Computed values

Task: estimate the r2SCAN+U result for orthorhombic Mg₂CoV₂O₈ (space group Cmce) (remark: the magnetic order is undecided).
Answer: total magnetic moment per atom 0.23 μB per atom

Q: What does DFT-r2SCAN give for NaMgP (space group P4/nmm)?
A: The heat of formation is -0.77 eV atom⁻¹.